Calculated properties

Formula  Space group  Theory  Formation energy [eV per atom]
triclinic Au2Ag8InSn  No. 2  PET-MAD-S 1.6 (machine-learned potential)  -0.03